DFT results

According to DD-PBE0 on HSE06 geometries, a defect pair of calcium on the aluminum site and zinc on the aluminum site in 2H-aluminum nitride (charge 0, spin 1, about C1 symmetry, nucleus: Al with 4 N at 1.86 to 1.88 Å, 5.32 Å from the atom with the most spin) (remark: the isotropic part lacks core polarization) has an isotropic ²⁷Al HFCC of -12.3 MHz and an axial part b of the aluminum-27 hyperfine interaction (A∥ = A_iso + 2b) of 0.38 MHz.

At the DD-PBE0 on HSE06 geometries level, a defect pair of carbon on the aluminum site and germanium on the aluminum site in alpha-alumina (charge +1, spin 1/2, about C3 symmetry, nucleus: Al with 6 O at 1.79 to 2.16 Å, 3.14 Å from the atom with the most spin, mean of 3 alike) (remark: the isotropic part lacks core polarization) shows an isotropic ²⁷Al HFCC of 14.0 MHz and an axial part b of the aluminum-27 hyperfine interaction (A∥ = A_iso + 2b) of 1.40 MHz.